DFT results

r2SCAN meta-GGA predicts that an O atom (bonded to 2 In and 1 Ga; 2.39 Å from the defect) at an O vacancy (charge 0; the missing O was bonded to 3 In and 1 Ga; nearest metals In at 1.5 Å, In at 2.1 Å, In at 2.4 Å, Ga at 2.8 Å and In at 3.7 Å) in a-InGaZnO4 obtained at a quenching rate of 270 K ps⁻¹ (remark: not checked against measurements; a learned potential made the glass; with the core hole its sign may differ) has an initial-state O 1s binding energy relative to the average for oxygen in the defect-free film of 0.43 eV and an O 1s binding energy shift in the initial-state approximation, relative to the same atom without the defect of 0.20 eV.